Calculated properties

compound, system, theory, remark, "core-level Ta 4f7/2 binding energy (from the Fermi level, calibrated to one measured line) [eV]"
"distorted, bare (100) slab of cubic TaN", "surface Ta atom (bonded to 5 N, and to N of the adsorbate; 0.3 Å below the adsorbate-free surface's top heavy atom; Ta-N 2.21 to 2.48 Å, Ta-adsorbate N 1.99 Å; one of 2 alike) beside reacted W(NtBu)2(NMe2)2 (split into C10H24N3W (on N and Ta) and C2H6N (on Ta)), areal coverage of 0.65 per square nanometer", r²SCAN ΔSCF on r²SCAN+rVV10 geometries, "its lab check passed, but had no case like this; the thin slab distorts; the surface is metastable, as it has a lower form; the slab is probably too thin, so it may be 0.4 eV off; its calibration, in a metal, may not carry over; other products may be lower", 24.15